Simulation summary

DFT (r2SCAN) gives Sc2IrSn (P4/mmm) a phonon-limited basal-plane resistivity at 300 K of 32.89 μΩ-cm, a c-axis resistivity due to electron-phonon scattering at 300 K of 24.64 μΩ-cm, an electron-phonon coupling constant λ of 0.386 and a mean free path of electrons at 300 K of 5.682 nm.

DFT (r2SCAN) gives BaCuSiGe2 (I4mm) a phonon-limited basal-plane resistivity at 300 K of 9.613 μΩ-cm, a c-axis resistivity due to electron-phonon scattering at 300 K of 63.77 μΩ-cm, an electron-phonon coupling constant λ of 0.301 and a mean free path of electrons at 300 K of 15.58 nm.